bcc W(100) under a thin melt-quenched Ta layer, layer of 30 atoms per nm², mean of 2 samples, 161 Å² surface cell by LAK + Boltzmann transport (remark: the same calculation in r2SCAN missed its lab check; a learned potential made the layer; the bare face reconstructs in this cell; so thin a layer can crystallize, which makes the result depend on the cell; the samples are probably one ordered structure) -> fraction of drift momentum lost in surface scattering, 1 - p (0 if specular) 0.612, slope of film resistivity versus inverse thickness per surface, thick-film limit 14.04 μΩ cm nm
interstitial C at the C54-TiSi₂(001)/Ti-terminated TiN(111) coincidence interface, one solute atom per 1.38 nm², matched at 7:19 surface cells, rotated by 4.2°, TiN strained by -3.1% and -3.6%, with a the shortest axis and c the longest by RPBE (remark: the same calculation in r2SCAN missed its lab check; an idealized interface, with no sites tried inside the TiN; the host has moments that may be an artifact; the interface was relaxed in a higher electronic state; the conductor would break within itself first) -> effect of solute on work of separation, per solute atom, Rice-Wang (positive = cohesion-enhancing, negative = embrittling), TiSi₂-side fracture surface carrying the solute -0.02 eV
the reactant complex of the gas-phase protolysis TaF5 + N2H4 → Ta(NH2NH)F4 + HF, singlet by ωB97M-V//ωB97X-D3(BJ) (remark: not checked against measurements) -> ΔH(298 K) relative to separated reactants -137.8 kJ mol⁻¹
dissociation of H from adsorbed AlH₂(N(CH₃)₃), leaving AlH(N(CH₃)₃)* with H* also adsorbed, at W(110) by optB88-vdW//rev-vdW-DF2 (remark: this method puts whole depositions too far uphill) -> surface reaction energy ΔE, each adsorbate in its own cell -0.13 eV
polar orthorhombic (Pca21) HfO2, (111) film at 0% biaxial strain, single domain, axis 1 the long one and 3 along the polarization as counted from fluorite by GGA-PBEsol (remark: not checked against measurements) -> elastic constant C11 395 GPa, elastic constant C22 400 GPa, elastic constant C33 390 GPa, elastic constant C23 132 GPa, elastic constant C13 120 GPa, elastic constant C12 155 GPa
an O vacancy in amorphous InGaZnO4 of low density (5.24 g/cm³), 168-atom sample no. 6 by HISS (remark: a learned potential made the glass; not checked against measurements; corrected for the glass's own relaxation) -> (+2/0) charge transition level below the conduction band minimum, between the most stable site of each charge state 0.40 eV
a shorted capacitor of tetragonal (P4mm) BaTiO3 (001) between Au(001) electrodes, 17 cation planes thick, ending in TiO2, fcc Au strained to fit the film, abrupt single-domain model, at the interface that the polarization points toward by r2SCAN+rVV10 (remark: not checked against measurements) -> areal density of contacts between titanium in the film and gold in the electrode 25.4 per nm², minimum distance between Ti in the film and Au in the electrode 3.22 angstrom, interatomic distance averaged over Ti(film)···Au(electrode) contacts 3.22 angstrom
gas-phase reaction Ti(C5Me5)(NEtMe)3 → Ti(C5Me5)(NEtMe)2 + NEtMe by a collision-limit estimate on PBE0-D3(BJ) (remark: not checked against measurements) -> log₁₀ of the upper-bound high-pressure-limit rate coefficient in s⁻¹ at 200 °C -5.0, log₁₀ of the upper-bound high-pressure-limit rate coefficient in s⁻¹ at 300 °C -0.4, log₁₀ of the upper-bound high-pressure-limit rate coefficient in s⁻¹ at 400 °C 2.8
the reaction CH3NCH* → CH3N* + CH* on Al-terminated θ-CuAl2(001) by r2SCAN+rVV10//rev-vdW-DF2 (remark: the same calculation in rev-vdW-DF2 missed its lab check) -> reaction barrier measured from the adsorbed reactant 1.19 eV
gaseous C5Me5⁺, triplet, cation of: pentamethylcyclopentadienyl radical by ωB97X-D3(BJ) -> energy of zero-point vibrations 5.979 eV
exit-channel complex of the protolysis GaF₃(g) + HCl(g) → GaClF₂(g) + HF(g), total electron spin 0 by r2SCAN-D4//ωB97X-D3(BJ) (remark: not checked against measurements) -> ΔH(298 K) relative to separated reactants -88.0 kJ mol⁻¹
V_O with added H near the a-HfO₂/a-SiO₂ interface, z = 1.2 Å into amorphous HfO₂, with z = 0 at interface 1 by r²SCAN (remark: one site in one model; a nearby site is lower; a lower state of another sort isn't counted; a lower structure may be missing; the passivant doesn't stay bonded at the defect; includes a wider rearrangement of the stack; not checked against measurements) -> Eb(H) at EF = EV of a-HfO₂ (vs. free H atom, Eb > 0 means bound) 5.14 eV, dissociation energy for release of a free H atom, EF at midgap of a-HfO₂ 2.92 eV
a free-standing (001) film of 6 cation layers cut from polar orthorhombic (Pca21) Hf0.5Zr0.5O2, polar axis c, Hf and Zr in alternate planes, at -3% biaxial strain, with 1 × (OH⁻ added on the positive face and H⁺ added on the negative face) per 25 Å² cell by HSE06 on r2SCAN+rVV10 geometries (remark: not checked against measurements) -> surface energy per unit area (mean of both faces, relative to the equally strained crystal and free H2O at 0 K) 1.22 J m⁻², energy relative to the bulk monoclinic (P21/c) phase without strain and free H2O at 0 K 475.6 meV per cation, parent-crystal energy at the film's strain, referenced to the bulk monoclinic P21/c phase at zero strain 161.2 meV per cation
4H-SiC (P63mc), P on Si's site next to a vacancy of Si, 4H polytype, charge -2, spin 1/2, on the hexagonal site of Si and the quasi-cubic site of Si, about C1 symmetry, nucleus: Si with 4 C at 1.83 to 1.90 Å, 1.83 Å from the atom with the most spin by r2SCAN on HSE06 geometries (remark: the isotropic part lacks core polarization) -> isotropic part of the ²⁹Si hyperfine tensor 31.4 MHz, ²⁹Si anisotropic hyperfine parameter b (with A∥ = a + 2b) 0.76 MHz
antiparallel bilayer of InSe with its upper layer shifted 1/6 of the cell's long diagonal from AbbA AccA stacking, sites lettered from the bottom, anions in capitals, AbbA BaaB is at 1/3 by r2SCAN+rVV10 (remark: not checked against measurements) -> energy relative to AbbA BaaB stacking 53.54 meV per unit cell, vertical separation between the closest atomic planes of neighboring layers 3.559 angstrom
reaction Mo(O)HCl(g) + e⁻ → Mo(O)H(g) + Cl⁻(g) by B2GP-PLYP-D3(BJ)//ωB97X-D3(BJ) (remark: not checked against measurements) -> thermodynamic threshold energy at 0 K 1.22 eV
IrH(PF₃)₄(g) + 1/4 CH₃CH₂OH(g) → Ir(s) + 4 PF₃(g) + 1/2 CH₄(g) + 1/4 H₂O(g) by ωB97M(2) with measured sublimation enthalpies (remark: the same calculation in ωB97M-V missed its lab check) -> ΔrH(298 K) 2.67 eV
wurtzite AlN with 25% B on the cation sublattice, the B atoms occupying only every other basal plane, fully relaxed Al₃₆B₁₂N₄₈ supercell by GGA-PBEsol (remark: not checked against measurements) -> unit-cell edge length a 3.013 angstrom, cell parameter c 4.771 angstrom
amorphous Al₂O₃ surface at a coverage of 7.2 F atoms per nm², surface Al atom (bonded to 2 O and F, and to Cl of the adsorbate; 1.6 Å below the adsorbate-free surface's top heavy atom) beside reacted BCl3 (split into BCl2 (on O) and Cl (on Al)), surface coverage 0.90 nm⁻² by r2SCAN ΔSCF on r2SCAN+rVV10 geometries (remark: its lab check passed, but had no case like this; one small patch, and a learned potential made the glass; the surface is metastable, as it has a lower form; its calibration, in a metal, may not carry over; other products may be lower) -> Al 2p3/2 binding energy (referenced to the vacuum level of the adsorbate-free surface, calibrated to one measured line) 81.38 eV
rutile TiO2 with 4 Sn for Ti in 8 formula units, one quasi-random cell, stress-free, space group Cm, the ideal rutile cell's axes a ≤ b, single domain at 0 K and fixed strain by GGA-PBEsol (remark: the same calculation in r2SCAN+rVV10 missed its lab check; the cell is polar, so this may be a frozen ferroelectric's response; undoped rutile TiO2 comes out much too soft) -> minimum principal static relative permittivity 28.6, middle eigenvalue of ε_static 45.7, max. principal static k-value 50.6
S_ad on free-standing ML 2H-WS₂ at 4% tensile biaxial strain by HSE (remark: such sites, shapes and spins missed their lab check) -> total magnetic moment (spin only) in charge state 0 0.0 μ_B
thermal ALD of IrSi on Si-terminated IrSi(011) (axes b < a < c) from IrCp(CO)2, then SiH3N(CH3)2, doses: 10 Pa for 2 s then 100 Pa for 10 s, with 5 s purges by a mean-field microkinetic model on r2SCAN+rVV10//rev-vdW-DF2 (worse than guessing on published processes) (remark: this model missed its lab check; growth from the precursor alone may be false; the precursor already loosens a ligand as it lands; the model has no sink for the precursor's carbon, so any that stays limits growth; no growth of IrSi, with solid C favoured; that may be false, as this functional puts deposition too far uphill) -> net areal density of Ir atoms added per cycle at 300 °C 0.00 atoms/nm², net areal density of Si atoms added per cycle at 300 °C 0.0076 atoms/nm²
outward diffusion of N at the Si-terminated MnP-type RhSi(011) surface, axes b < a < c, 1.3 N atoms/nm², from its most stable site 2.15 to 4.3 Å deep to that up to 2.15 Å deep by rev-vdW-DF2 + harmonic transition-state theory (remark: not checked against measurements; a whole plane shifted sideways, so it may depend on the slab's size) -> log₁₀ rate constant (s⁻¹) at 200 °C 2.8, log₁₀ rate constant (s⁻¹) at 300 °C 4.6, log₁₀ rate constant (s⁻¹) at 400 °C 5.9
TiCl4 adsorbed on hydroxylated bixbyite In2O3(111), with 3.4 bridging OH per nm², coverage 0.56 per nm², intact by rev-vdW-DF2//r2SCAN+rVV10 (remark: not checked against measurements; a bond of the surface opens) -> E_ads (negative for stable adsorption) -2.09 eV